Task: estimate the r²SCAN result for Si: silicon with 1 B and 2 Zn added, and 1 Si removed, in charge state +1, structure f7c125.
Answer: energy from the start -0.51 eV